DFT results

Zr2Si3C4Ge [I-4m2] by MACE-MPA-0 (machine-learned potential) (remark: without LO-TO splitting) → highest Γ-point phonon frequency 598 cm⁻¹